DFT results

formula & symmetry & system & functional & remark & result \\
\hline
the gas-phase reaction InH2(vinyl) → InH3 + C2H2 & - & - & CCSD(T)//PBE0-D3(BJ) & not checked against measurements & reaction enthalpy at 298 K 155.2 kJ/mol \\
MgAlSi & Pnma & - & LAK & not checked against measurements & areal ballistic conductance for transport normal to the (001) plane 0.552 ×10¹⁵ S/m²; areal ballistic conductance for transport normal to the (100) plane 0.257 ×10¹⁵ S/m²; areal ballistic conductance for transport normal to the (010) plane 0.648 ×10¹⁵ S/m²; areal ballistic conductance for transport normal to the (110) plane 0.569 ×10¹⁵ S/m²; areal ballistic conductance for transport normal to the (101) plane 0.394 ×10¹⁵ S/m²; areal ballistic conductance for transport normal to the (011) plane 0.611 ×10¹⁵ S/m² \\
gaseous Ta(NtBu)I3 & - & - & PBE0-D3(BJ) & - & electric dipole moment 2.13 D; E_HOMO -7.40 eV; calculated HOMO-LUMO energy gap 4.87 eV; zero-point correction 337.6 kJ/mol; standard absolute molar entropy, 298 K 523 J/(mol K); harmonic vibrational frequency of the most intense IR band 1339 cm⁻¹ \\
(2×2) oxygen-covered Ru(0001) surface (¼ ML in threefold hcp sites) & - & reaction Hf(NEtMe)4 → Hf(NEtMe)3* + NEtMe* (Hf(NEtMe)4 = tetrakis(ethylmethylamido)hafnium), lateral cell area 1.01 nm², under 10 Pa of gas & transition-state theory on optB88-vdW//r²SCAN+rVV10 & r2SCAN+rVV10 missed its lab check on sticking probabilities; crowded by its periodic images & log10 of the rate constant from the adsorbed state in s⁻¹ at 250 °C 11.4 \\
reaction CuCl* → Cu* + Cl* on Al-terminated θ-CuAl2(001) precovered with 4.1 CH3 per nm² & - & 1.46 nm² surface supercell & RPBE//rev-vdW-DF2 & the surface itself rearranges; an adsorbed atom has sunk below the surface; no saddle, as the path falls straight to the products & maximum energy along the proposed path relative to the separately adsorbed products 0.70 eV \\
amorphous In-Ga-Zn oxide (In:Ga:Zn = 1:3:2) & - & O atom (bonded to 1 In, 1 Ga and 1 Zn; 3.51 Å from the defect) at interstitial H (charge +1; as a hydroxyl; nearest metals Ga at 2.5 Å, Ga at 2.6 Å, In at 2.9 Å, In at 3.3 Å and Zn at 3.5 Å) & HSE06 on r²SCAN geometries & such values missed their lab check; a learned potential made the glass & electric quadrupole coupling constant C_Q of the O-17 nucleus 4.83 MHz \\
substitutional Y on the Hf site paired with one oxygen vacancy at the head-to-tail 90° (011) domain wall in Pca2₁ HfO₂ & - & a twin that exchanges b and c, by the operation (a,c,b), charge +1, defect at (0.5, 0, 0.5) and (0.25, -0.25, 0.75) of the non-polar parent's cell, 3-fold O site, one defect per 74 Å² of wall, wall moving with oxygen staying in its cation tetrahedron & HSE06 on r²SCAN+rVV10 geometries & not checked against measurements & barrier to domain-wall motion in the defect-free reference, same wall area 0.060 eV \\
wurtzite GaN with Lu on 50% of the cation sites & - & stress-free, one quasi-random Ga24Lu24N48 cell & r²SCAN+rVV10 & - & volume per cation 27.21 Å^3; c/a ratio 1.502; average internal structural parameter u 0.4002 \\
Si-O bond breaking by H₃PO₄(aq) in SiO₂ modeled as a SiF₃-OSi(OSiH₃)₃ cluster & - & associative pathway, 3 additional explicit waters, etchant concentration 1 mol/L & B3LYP-D4/C-PCM & this method missed its lab check & ΔG at 25 °C from the lower to the upper of the two points defining the ωB97M-V barrier 37.2 kJ/mol \\
InGaZnO₄ (amorphous, low density, 5.24 g/cm³) & - & In atom (neighbours O at 2.06, 2.08, 2.16, 2.16 and 2.23 Å; nearest metal In at 3.21 Å; 4.41 Å from the defect) at an O vacancy (charge +1; the missing O was bonded to 1 In and 2 Zn; nearest metals Zn at 2.0 Å, In at 2.2 Å, Zn at 2.9 Å, Ga at 3.1 Å and Ga at 3.3 Å) & LAK on r²SCAN geometries & not checked against measurements; a learned potential made the glass; it may ionize in a larger cell; the isotropic part lacks core polarization; this form is never the stable one in HSE06 & a_iso(¹¹⁵In) 210 MHz; ¹¹⁵In hyperfine coupling tensor principal component (smallest in magnitude) 209 MHz; ¹¹⁵In hyperfine coupling tensor principal component (intermediate in magnitude) 210 MHz; largest-magnitude principal value of the ¹¹⁵In hyperfine tensor 212 MHz \\
amorphous oxide with a metal composition of In:Ga:Zn = 5:1:3 & - & In atom (with a share of the trapped electrons; neighbours O at 2.06, 2.17, 2.30 and 2.39 Å; nearest metal In at 2.92 Å; 1.68 Å from the defect) at an O vacancy (charge 0; the missing O was bonded to 3 In and 1 Zn; nearest metals In at 1.7 Å, In at 1.8 Å, In at 2.7 Å, Zn at 2.7 Å and In at 3.6 Å) & HSE06 ΔSCF on r²SCAN geometries & not checked against measurements; a learned potential made the glass & ΔBE(In 3d) relative to the In mean in the defect-free film 0.01 eV \\
amorphous TiO₂ with 4.1×10¹⁴ OH/cm² & - & reaction O-H* + TiCl4 → O-TiCl3* + HCl at a full inhibitor layer of aniline (bound by aniline + OH* → C6H6N* + H2O; 2.7 per nm²), lateral cell area 1.46 nm², under 10 Pa of gas & transition-state theory on HSE06-D3(BJ)//r²SCAN+rVV10 & not checked against measurements; one patch of a glass that a learned potential made; with estimated vibrations & Arrhenius activation energy for reaction from the adsorbed state (250 °C) 0.83 eV; log10 of the rate constant from the adsorbed state in s⁻¹ at 250 °C 5.1; log10 of the reaction probability at 250 °C 0.0 \\